Calculated properties

Within DFT-r2SCAN, N on Ge's site next to Sn on Ge's site in diamond-cubic Ge (Fd-3m) (at the measured lattice, charge 0, C3v symmetry, local vibrational mode: the 2nd highest of 2, 2-fold degenerate) is found to have a harmonic vibrational wavenumber of 363 cm-1, a harmonic vibrational frequency (64-site supercell, single k-point) of 364 cm-1 and a harmonic LVM frequency (defect nitrogen as ¹⁵N instead of ¹⁴N) of 352 cm-1.
Within DFT-r2SCAN, interstitially incorporated C close to where the SiO₂ film meets the 4H-SiC(112̄0) substrate (1.3 Å into the amorphous SiO2 from interface 2, bonded to 1 C + 1 H + 1 O + 1 Si at charge +2, bonded to 1 O + 2 Si at charge -2) (remark: one site in one model; the defect moves or rebonds away from this site; the same calculation in HSE06 missed its lab check) is found to have a Fermi level above the 4H-SiC VBM at which charge states +2 and 0 have equal formation energy of 0.36 eV.
An O atom (neighbours Ga at 1.84 Å (which has 4 O), Ga at 1.84 Å (4 O), Ga at 1.96 Å (5 O); 2.37 Å from the defect) at an O vacancy (charge +2; the missing O was bonded to 3 Ga; nearest metals Ga at 2.1 Å, Ga at 2.3 Å, Ga at 2.7 Å, Ga at 2.7 Å and Ga at 3.8 Å) in amorphous In-Ga oxide (In:Ga = 1:5) was studied in HSE06 on r²SCAN geometries (remark: such values missed their lab check; a learned potential made the glass), where its ¹⁷O quadrupole coupling C_Q (eQV_zz/h) equals 4.92 MHz and its electric field gradient asymmetry parameter equals 0.46.
the Zn-doped Σ5 (310)[001] symmetric tilt grain boundary in bcc Mo (on Mo sites, solute coverage 6.37 atoms/nm²) was studied in LAK + Landauer transport (remark: the same calculation in r2SCAN missed its lab check on pure metals' clean boundaries; the solute changed the boundary's structure; may not be converged), where its solute contribution to the specific grain boundary resistance equals 0.649 fΩ m², its resistance–area product (RA) equals 1.35 fΩ m², its average electron reflection coefficient equals 61.6 % and its ballistic Landauer conductance per unit area equals 0.4554 ×10¹⁵ S/m².
Within PBEsol (partly with r²SCAN force constants) + T-matrix and Boltzmann transport, interstitial B in zinc-blende GaP (F-43m) (charge +1, no free-carrier scattering) (remark: the same calculation in r2SCAN missed its lab check on dopants that give free carriers; the defect's scattering is probably a little low; from a small supercell, whose images affect the defect strongly) is found to have a lattice thermal conductivity κ_L (300 K, 1e17 defects/cm³) of 95.8 W/m-K, a lattice thermal conductivity κ_L (300 K, 1e18 defects/cm³) of 87.3 W/m-K, a lattice thermal conductivity κ_l (300 K, 1e19 defects/cm³) of 57.0 W/m-K, a phononic thermal conductivity at 300 K with 1 × 10²⁰ defects per cubic centimeter of 25.6 W/m-K and a κ_ph (T = 300 K, n_def = 1 × 10²¹ cm⁻³) of 9.83 W/m-K.
One H2O molecule in vitreous TiSi₂O₆ (at one cell's bottleneck, in a ring of 4 Ti, 6 Si and 10 O atoms, centred 2.05 Å from the nearest atom of the undisturbed glass, closest contact H to O 1.82 Å) was studied in r²SCAN on r²SCAN+rVV10 geometries (remark: not checked against measurements; a learned potential made the glass; a lower path may be missing), where its permeation energy barrier ΔE_perm (top of the easiest pathway through the glass, with the free gas as zero) equals 0.27 eV and its percolation barrier for diffusion through the glass, measured from the deepest site equals 1.17 eV.
the oxidation of the Si-Si linkage in Si(SiH₃)(OH)₂-SiH₃ (a molecular model of silicon) in aqueous media with H₂O₂ as the oxidant ([etchant] = 1 mol/L, no additional explicit waters, single-step oxidation) was studied in B3LYP-D4/C-PCM (remark: this method missed its lab check), where its Gibbs free energy increase at 25 °C between the two points that define the ωB97M-V barrier equals 111.7 kJ mol⁻¹.
A Si dangling bond (backed by two Si and one Ge, a model of the Pb1 centre) near the interface of SiO₂ on Si₀.₅Ge₀.₅(001) strained to the silicon lattice (1.0 Å into the Si0.5Ge0.5 from interface 1, total charge 0, reaction: Si• + H2O → Si-OH + H) was studied in r²SCAN+rVV10 + transition-state theory with a kT/h prefactor (remark: one path at one site in one model; the released atom ends up bonded, not free; an end point may not be fully relaxed; not checked against measurements), where its lg(k_f/s⁻¹), ZPE-corrected, at 125 °C equals -6.1 and its lg(k_f/s⁻¹), ZPE-corrected, at 400 °C equals 1.9.
Within HSE06 ΔSCF on r²SCAN geometries, a substitutional silicon impurity at the germanium site adjacent to a substitutional hafnium impurity at the germanium site in alpha-quartz GeO₂ (P3₁21) (charge 0, atom: O with 1 Si at 1.61 Å and 1 Hf at 1.94 Å, 1.6 Å from the defect) (remark: such values missed their lab check) is found to have an O 1s core-level binding energy shift from the defect-free crystal of -0.66 eV.
Within DFT-r2SCAN, interstitial Pt in amorphous Ru₇₂B₂₈ (geometry-optimized from the largest cavities, site average) (remark: not checked against measurements; a learned potential made the glass) is found to have a solution energy with respect to elemental bulk Pt of 0.80 eV.
A vacant nitrogen site adjacent to a substitutional calcium impurity at the gallium site in wurtzite GaN (charge +1, spin 1/2, about Cs symmetry, nucleus: Ca with 3 N at 2.21 to 2.25 Å, part of the defect, 3.21 Å from the atom with the most spin) was studied in DFT-HSE06 (remark: the isotropic part lacks core polarization), where its A_iso(⁴³Ca) equals -40.8 MHz and its anisotropic ⁴³Ca hyperfine constant b (A∥ = a + 2b) equals -5.34 MHz.
Within ωB97X-D3(BJ), the gas-phase conversion of In(CH₃O)₂F to In(CH₃O)₃ via protonolysis by CH₃OH with release of HF is found to have a new In–O bond length in the first product of 1.97 Å, a Mayer bond index for the In-O bond formed in the first product of 0.96, a partial atomic charge (Hirshfeld) on In in product 1 of 0.81 e, a length of the new hydrogen–fluorine bond in the second reaction product of 0.93 Å and a Mayer's bond order for the new hydrogen-fluorine bond in the second-listed product of 0.97.
Within r²SCAN on r²SCAN+rVV10 geometries, a surface O atom (bonded to 3 Hf, and to Si of the adsorbate; 0.9 Å below the adsorbate-free surface's top heavy atom) beside intact adsorbed SiH2(NEt2)2 on hydroxylated (1̄11) face of monoclinic-phase HfO₂ bearing 2.3 terminal and 2.3 bridging OH groups per square nanometer (θ = 0.57 nm⁻²) is found to have a ground-state Bader charge of O of -1.52 e and a Bader charge on core-ionised O, counting the hole's positive charge of -0.91 e.
Sodium at an interstitial site in rock-salt PbSe (Fm3̄m) was studied in DFT-HSE06 (remark: a lower state may be missing; this method missed its lab check), where its most positive stable charge equals 1 e and its lowest stable net charge equals 0.00 e.
Within r²SCAN on r²SCAN+rVV10 geometries, a Si atom (in SiH2; bonded to 2 H, and to Cl and Si of the surface) of reacted SiH2 (turned into ClH2Si (with Cl from the slab, on Si)) on Cl-covered Si(100)-p(2×1) with all dimers doubly occupied (one Cl per dimer Si) (θ = 0.85 nm⁻²) (remark: other products may be lower) is found to have a ground-state Bader charge of Si of 2.16 e, a Bader charge on core-ionised Si, counting the hole's positive charge of 1.04 e and an adsorbate's uptake of Bader electrons in response to core ionisation (overstates the charge transfer) of 1.30.
the W adatom on Si-terminated C11b WSi2(112) (top atoms shifted to the lowest form found in the cut's own cell) was studied in DFT-r2SCAN (remark: not checked against measurements; its lowest form is W on Si's site plus Si adatom; may depend on the cell's size; uses lower magnetic states in which it wasn't relaxed; this form of the face wouldn't be stable in equilibrium; may not be converged with the cell's size), where its effective formation energy with chemical potentials set by the stoichiometric bulk crystal at 300 °C equals 2.59 eV.
Within r²SCAN+rVV10, a hexagonal wurtzite ZnO(0001) slab between the Zr-terminated (111) surfaces of two ZrN electrodes shorted together (B1-phase ZrN strained in plane to the film's lattice parameters, 8 cation layers in the film, monodomain) (remark: not checked against measurements; an interface reacted; sensitive to the k-mesh; a band edge is near the Fermi level in r2SCAN+rVV10, so carriers may spill into the film) is found to have an out-of-plane internal field E_int in the film (positive if parallel to the polarization) of -0.2 MV/cm.
The reaction C2H5* → H* + C2H4(g) (β-hydride elimination; the group's β H atom goes to a surface Sb atom that is three or more bonds from its site) at two bonded surface atoms (In-C2H5 and bare Sb) on otherwise bare InSb(110) (periodic surface cell, 1.80 nm²) was studied in r²SCAN+rVV10 (remark: the initial surface has a lower form), where its zero-point correction to ΔE_rxn, to the separated products equals -0.18 eV.
Within rev-vdW-DF2, the dissociation of adsorbed CH₃O into adsorbed CH₃ and O on Si/Ti-terminated C54 TiSi₂(131) (a < b < c setting) (remark: this method missed its lab check) is found to have an E_TS − E_IS, with the adsorbed reactant as initial state of 1.42 eV.
Within DFT-r2SCAN, a substitutional scandium impurity at the silicon site adjacent to a substitutional arsenic impurity at the silicon site in 4H-SiC (4H, 0 charge state, two Si sites coordinated by 4 C (1.89–1.90 Å) and by 4 C (1.88–1.89 Å) respectively) is found to have a Bader charge on a single Si atom at 4.0 Å from the defect centre of 2.73 e, a mean Bader charge on 2 Si atoms at 4.1 Å from the defect centre of 2.74 e, a Bader charge on a single C atom at 4.4 Å from the defect centre of -2.72 e and a Bader charge on a single Si atom at 4.6 Å from the defect centre of 2.74 e.
Within LC-ωPBE-D3(BJ)/SMD//B3LYP-D4, the cleavage of the Si-N bond in Si(NH₂)₂(OH)-NHSiH₃ (a Si3N4 model cluster) by aqueous F⁻ (with 1 more explicit water and 1 M etchant, adduct-forming associative path) (remark: this method missed its lab check; the change with temperature is unreliable; with so few waters the barrier may be far off; ωB97M-V's Si-N barriers are far below those from measured etch rates) is found to have a log10 of the pseudo-first-order Eyring rate constant per bond in s⁻¹ at 80 °C and 1 mol/L etchant of 3.7.
Within LAK on r²SCAN geometries, an O atom (bonded to 1 In, 1 Ga and 1 Zn; 2.92 Å from the defect) at an O vacancy with one H 3.9 Å away (charge +1; as H on metal; the missing O was bonded to 1 In and 3 Zn; the metals nearest to the vacant site are Zn at 2.0 Å, Zn at 2.1 Å, Zn at 2.4 Å, In at 2.5 Å and In at 3.0 Å) in amorphous In-Ga-Zn-O (In:Ga:Zn = 3:1:1) (remark: such values missed their lab check; a learned potential made the glass) is found to have a ¹⁷O quadrupole coupling C_Q (eQV_zz/h) of 4.24 MHz.
Within HISS + one-dimensional multiphonon theory with HSE06 coupling, a substitutional nickel impurity at the aluminum site in alpha-Al₂O₃ (R3̄c) (net magnetization 2 μB (q = -1), 1 μB (q = -2)) (remark: the carrier changes its orbital on the way; from an extrapolated curve; other routes probably dominate; depends on where the coupling is taken; such values missed their lab check badly, and real capture can be far faster) is found to have a direct non-radiative multiphonon capture cross-section for electrons at 300 K, defect initially in charge state -1 of 3.1e-19 cm².
the gas-phase dissociation Mg(OiPr)2⁺ → Mg(OiPr) + OiPr⁺ (rearranged) was studied in ωB97M-V//ωB97X-D3(BJ) (remark: not checked against measurements), where its dissociation energy D_0 equals 0.84 eV.
A substitutional fluorine impurity at the oxygen site adjacent to a substitutional aluminum impurity at the hafnium site in ZrHfO₄ (Pc) (polar o-phase, (001) planes stacked Hf/Zr/Hf/Zr, q = -2, O site with 2 × d(Hf–O) of 2.04–2.13 Å and 1 × d(Zr–O) of 2.17 Å) was studied in DFT-r2SCAN, where its Bader charge of one O atom 2.9 Å from the defect center (higher value of the 2 types at that distance) equals -1.31 e, its Bader charge on a single Hf atom at 3.1 Å from the defect centre equals 2.64 e, its Bader charge on a single O atom at 3.2 Å from the defect centre equals -1.33 e, its Bader charge on a single O atom at 3.3 Å from the defect centre equals -1.32 e, its Bader charge on a single Zr atom at 3.3 Å from the defect centre equals 2.18 e and its Bader charge on a single O atom at 3.5 Å from the defect centre equals -1.35 e.
A C atom (bonded to 3 H and N) of intact adsorbed HNEtMe on Ir(111)-(2×2)-O (θ = 1/4, fcc sites) (θ = 0.98 nm⁻²) was studied in PBEsol ΔSCF on r²SCAN+rVV10 geometries (remark: its lab check passed, but had no case like this), where its C 1s binding energy (referenced to the Fermi level, calibrated to one measured line) equals 285.15 eV.
thermal ALD of TiN on N/Ti-terminated TiN(100) from Ti(N(CH3)2)2Cl2, then NH3 (doses: 10 Pa for 2 s then 100 Pa for 10 s, with 5 s purges) was studied in a mean-field microkinetic model on rev-vdW-DF2 (worse than guessing on published processes) (remark: this model missed its lab check; the model lacks some of a nitride's states, so a lack of growth may be false; growth from the precursor alone may be false; the model has no sink for the precursor's carbon, so any that stays limits growth; no growth of TiN; that may be false, as this functional puts deposition too far uphill), where its net N GPC at 100 °C equals 0.00 atoms/nm², its net Ti GPC at 100 °C equals 0.00 atoms/nm², its net N GPC at 200 °C equals 0.00 atoms/nm², its net Ti GPC at 200 °C equals 0.00 atoms/nm², its net N GPC at 300 °C equals 0.00 atoms/nm² and its net Ti GPC at 300 °C equals 0.00 atoms/nm².
An In atom (bonded to 6 O; 2.63 Å from the defect) at an O vacancy with one H 3.5 Å away (charge -1; as H on metal; the missing O was bonded to 1 In and 2 Ga; the metals nearest to the vacant site are In at 1.5 Å, Ga at 1.7 Å, In at 2.6 Å, Ga at 2.9 Å and Ga at 3.2 Å) in amorphous In-Ga-Zn-O (In:Ga:Zn = 1:2:1) was studied in LAK on r²SCAN geometries (remark: such values missed their lab check, which had only other elements; a learned potential made the glass; metals trap two of the electrons, and in HSE06 such forms are almost never as stable as charge +1; the sign means little, as η is near 1), where its C_Q (e²qQ/h) of ¹¹⁵In equals 240 MHz.
A loss peak (mostly the O-H stretch of weakly hydrogen-bonded OH bonded to B) in the infrared difference spectrum (after less before, reacting groups only, field normal to the surface, 20 cm-1 line width) of the step B-O-H* + HfCl4 → B-O-HfCl3* + HCl (earlier: BCl3 binds at O-H and loses Cl as HCl, then H2O replaces the grafted group's Cl with OH, releasing HCl (twice)) on (101)-oriented alpha-cristobalite SiO₂ with 4.9 Q3 Si-OH surface sites per nm² (supercell cross-section 1.6 nm²) was studied in r²SCAN+rVV10 (remark: such values missed their lab check in r2SCAN+rVV10; the product may have lower forms), where its ω_harm equals 3730 cm-1.
Mg dissolved in MoSi₂ (I4/mmm) (Δμ_i ≤ 0 and vacancy E_f ≥ 0 as the only bounds on the rich limits, no limits from other compounds) was studied in PBEsol on r²SCAN geometries (remark: the same calculation in r2SCAN missed its lab check; may not be converged with the cell's size; this route is in doubt), where its equilibrium E_a for Si-vacancy-assisted diffusion from the ground-state site, Mo-rich equals 2.59 eV and its equilibrium activation energy for diffusion by the Si vacancy mechanism, relative to its most stable site (Si-rich limit) equals 3.49 eV.
oxygen vacancy near the GeO₂/Ge(001) interface (2.1 Å into the amorphous GeO2 from interface 1, total charge 0, reaction: Ge-Ge + H2O → Ge-OH + H-Ge) was studied in DFT-r2SCAN (remark: one path at one site in one model; not checked against measurements), where its relative energy of the initial state (zero: separated neutral site and H₂O gas molecule) equals -0.05 eV and its relative energy of the final state (zero: separated neutral site and H₂O gas molecule) equals 0.75 eV.
a shorted capacitor of wurtzite Al0.67Sc0.33N (0001) between Mo(110) electrodes (8 cation planes thick, ordered alloy with zigzag chains of the rarer cation, bcc Mo strained to fit the film, single domain, with Y in place of all the outermost cations at its top interface) was studied in r²SCAN+rVV10 (remark: not checked against measurements; an interface reacted; carriers spilled into the film in r2SCAN+rVV10, so barriers and fields reflect a pinned band edge, not the interface), where its difference in electron barrier height averaged over both contacts (upward minus downward polarisation) equals 0.83 eV and its top-electrode voltage at which both polarization states are equally stable (to first order) equals -0.03 V.